Computed values

Ti2CuPd5 (I4/mmm, No. 139)
functional: EAM (force field)
remark: doubtful: the cell and its end members may not have kept one structure
mixing enthalpy with respect to Pm-3m TiPd3 and Pm-3m TiCu3: -3.281 meV/atom